Computed values

We ran HSE06-D3(BJ)//r²SCAN+rVV10 with a ωB97M-V cluster correction on the reaction In-O-H* + SiH3(NiPr2) → In-O-SiH3* + HNiPr2 (next cycle's ligand exchange; following O-H* + InMe3 → O-InMe2* + CH4 and then O-InMe2* + H2O → O-InMe(OH)* + CH4 and then O-InMe(OH)* + H2O → O-In(OH)2* + CH4; the grafted In is bonded to one O and one OH of the surface) on (101)-oriented alpha-cristobalite SiO2 with a silanol number of 4.9 OH/nm2 (all single silanols) (1.63 nm² cell) (remark: not checked against measurements; the starting surface has a lower form) and found that its adsorption energy before reaction (negative if bound) is -0.59 eV.